{"compound": "tetragonal B2PN", "space_group": "I-42d", "method": "HSE06", "enthalpy of formation [eV atom⁻¹]": -0.5}
{"compound": "monoclinic Al5NiAgBa", "space_group": "C2/c", "method": "PBEsol", "enthalpy of formation [eV atom⁻¹]": -0.3}
{"compound": "monoclinic Al5Cu2Ag2Ni", "space_group": "Cm", "method": "PET-OMat-S (machine-learned potential)", "enthalpy of formation [eV atom⁻¹]": -0.2}
{"compound": "monoclinic SnGe2Br6", "space_group": "C2/m", "method": "HSE06", "remark": "doubtful: it includes the strain energy of another functional's geometry", "enthalpy of formation [eV atom⁻¹]": -0.7}
{"compound": "Ce2YMn4Sn4", "space_group": "Immm", "method": "r2SCAN", "remark": "doubtful: it includes the strain energy of another functional's geometry", "enthalpy of formation [eV atom⁻¹]": -0.4}
{"compound": "cubic BiRbCs2F6", "space_group": "Fm-3m", "method": "SOGGA", "enthalpy of formation [eV atom⁻¹]": -2.6}
{"compound": "tetragonal NiPrSi", "space_group": "I4_1md", "method": "SevenNet-0 (machine-learned potential)", "enthalpy of formation [eV atom⁻¹]": -0.7}
{"compound": "tetragonal ZnGdAsO", "space_group": "P4/nmm", "method": "MACE-MPA-0 (machine-learned potential)", "enthalpy of formation [eV atom⁻¹]": -1.9}
{"compound": "tetragonal dichromium nitride", "space_group": "P4_2/mnm", "method": "MACE-MPA-0 (machine-learned potential)", "enthalpy of formation [eV atom⁻¹]": -0.4, "lab value": "Cr2N (P-31m): formation enthalpy = -114.7 kJ/mol (298 K)"}
{"compound": "monoclinic NiLaRbO3", "space_group": "C2/m", "method": "PBE+U", "enthalpy of formation [eV atom⁻¹]": -2.2}
{"compound": "orthorhombic Ge3Sn2SeTe4", "space_group": "Imm2", "method": "PBEsol", "enthalpy of formation [eV atom⁻¹]": -0.2}
{"compound": "trigonal Pt2Au7", "space_group": "P-31m", "method": "LDA", "remark": "doubtful: it includes the strain energy of another functional's geometry", "enthalpy of formation [eV atom⁻¹]": 0.0}